GaAs (gallium arsenide) [F-43m, #216], ordered alloy formed by replacing 1 out of every 8 Ga atoms with Al, neutral Ga7AlAs8 cell of symmetry F-43m, in shear on (111) along [11-2], other stresses relaxed | r²SCAN | ε⊥ (normal to the slip plane) at shear strain γ = 42% -1.7 % | ε⊥ (normal to the slip plane) at shear strain γ = 45.5% -2.0 %
PtAl2 [Fm-3m], fluorite-type structure, in biaxial tension in (111), equal strains in the plane, free along its normal | r²SCAN (remark: past the first instability in r2SCAN) | through-thickness strain at 8% equibiaxial strain -6.7 % | through-thickness strain at 10% equibiaxial strain -7.9 % | through-thickness strain at 12% equibiaxial strain -9.0 % | through-thickness strain at 14% equibiaxial strain -10.0 % | through-thickness strain at 16% equibiaxial strain -10.8 % | through-thickness strain at 18% equibiaxial strain -11.7 %
PdSi (palladium silicide) [Pnma, #62], MnP-type structure, axes b < a < c, in shear on (010) along [100], other stresses relaxed | r²SCAN | ε⊥ (normal to the slip plane) at shear strain γ = 21% 4.4 % | ε⊥ (normal to the slip plane) at shear strain γ = 24.5% 5.1 % | ε⊥ (normal to the slip plane) at shear strain γ = 28% 5.9 %
SrF2 (strontium fluoride) [Fm-3m, #225], fluorite-type structure, in shear on (001) along [100], other stresses relaxed | r²SCAN (remark: past the first instability in r2SCAN) | ε⊥ (normal to the slip plane) at shear strain γ = 28% 2.6 % | ε⊥ (normal to the slip plane) at shear strain γ = 31.5% 3.7 % | ε⊥ (normal to the slip plane) at shear strain γ = 35% 4.9 % | ε⊥ (normal to the slip plane) at shear strain γ = 38.5% 6.3 % | ε⊥ (normal to the slip plane) at shear strain γ = 42% 7.5 % | ε⊥ (normal to the slip plane) at shear strain γ = 45.5% 8.9 %
HfB2 [P6/mmm], AlB2-type structure, in shear on (10-10) along [-12-10], other stresses relaxed | r²SCAN | ε⊥ (normal to the slip plane) at shear strain γ = 1.4% 0.0 % | ε⊥ (normal to the slip plane) at shear strain γ = 3.5% 0.1 % | ε⊥ (normal to the slip plane) at shear strain γ = 7% 0.3 % | ε⊥ (normal to the slip plane) at shear strain γ = 10.5% 0.7 % | ε⊥ (normal to the slip plane) at shear strain γ = 14% 1.2 % | ε⊥ (normal to the slip plane) at shear strain γ = 17.5% 1.8 %
ZrS2 (zirconium sulfide) [P-3m1, #164], 1T polytype, in shear on (0001) along [2-1-10], other stresses relaxed | r2SCAN+rVV10 (remark: the indices depend on the axes' setting, which may be turned 180° about c from the usual one) | ε⊥ (normal to the slip plane) at shear strain γ = 9.6% 1.4 % | ε⊥ (normal to the slip plane) at shear strain γ = 10.5% 1.6 % | ε⊥ (normal to the slip plane) at shear strain γ = 14% 2.2 %
SnS2 (tin sulfide) [P-3m1, #164], 1T polytype, in shear on (0001) along [1-100], other stresses relaxed | r2SCAN+rVV10 (remark: the indices depend on the axes' setting, which may be turned 180° about c from the usual one) | ε⊥ (normal to the slip plane) at shear strain γ = 1.4% 0.0 % | ε⊥ (normal to the slip plane) at shear strain γ = 3.5% 0.2 % | ε⊥ (normal to the slip plane) at shear strain γ = 5.2% 0.5 % | ε⊥ (normal to the slip plane) at shear strain γ = 6.1% 0.7 % | ε⊥ (normal to the slip plane) at shear strain γ = 7% 0.8 % | ε⊥ (normal to the slip plane) at shear strain γ = 8% 1.0 %